Calculated properties

We ran HSE06 on Mo on Ga's site in β-Ga2O3 [C2/m] (charge 0, spin 3/2, on the Ga site with 6 O at a mean 2.00 Å, about Cs symmetry, nucleus: Ga with 6 O at 1.93 to 2.08 Å, 3.09 Å from the atom with the most spin, mean of 2 alike) (remark: the isotropic part lacks core polarization) and found that its isotropic hf interaction constant a of ⁶⁹Ga is 48.3 MHz and its b(⁶⁹Ga) (axial hf term, A∥ = a + 2b) is 0.85 MHz.

We ran DD-PBE0 on HSE06 geometries on gold at the gallium position (Au_Ga) in gallium nitride (charge -1, spin 1/2, about C3v symmetry, nucleus: Ga with 4 N at 1.95 to 1.96 Å, 5.19 Å from the atom with the most spin) (remark: the isotropic part lacks core polarization) and found that its isotropic hf interaction constant a of ⁶⁹Ga is -5.30 MHz and its b(⁶⁹Ga) (axial hf term, A∥ = a + 2b) is 0.27 MHz.